First-principles data

hydroxylated m-ZrO2(-111) slab carrying 4.5 bridging OH per nm², bis(ethylcyclopentadienyl)ruthenium adsorbed on a full inhibitor layer of bis(dimethylamino)dimethylsilane (bound by SiMe2(NMe2)2 + H* → SiC4H12N* + C2H7N; 2.3 per nm²), less one molecule per cell,, cell footprint 1.33 nm² | r2SCAN+rVV10 | nearest-neighbor distance from the molecule's C to surface Zr 3.24 angstrom | height of the precursor Ru atom above the topmost heavy atom of the undisturbed layer 0.8 angstrom | total Bader charge of the adsorbed molecule 0.01 e